(2×1)-reconstructed Ge(100) surface with each dimer capped by one SH and one H and all SH on the same side of the row, band of the bend of GeH bonded to three Ge (8 modes per cell), lateral cell size 1.3 nm² by DFT (PBEsol) → intensity-weighted average harmonic wavenumber 521 cm-1
a-InGaZnO (In:Ga:Zn = 2:1:1), O atom (bonded to 2 In and 1 Ga; 3.91 Å from the defect) at interstitial H (charge -1; as a hydroxyl; nearest metals In at 2.6 Å, In at 2.6 Å, Ga at 2.6 Å, In at 3.0 Å and In at 3.1 Å) by r2SCAN meta-GGA (remark: not checked against measurements; a learned potential made the glass; it may ionize in a larger cell; metals trap two of the electrons, and in HSE06 such forms are almost never as stable as charge +1; includes a lasting rearrangement of the glass; without the cell's charged background, about 0.2 eV higher per unit of positive charge; with the core hole its sign may differ) → O 1s BE shift (initial state only) vs. mean O BE of the defect-free film -0.07 eV, defect-induced initial-state shift in the O 1s binding energy of the same atom 0.22 eV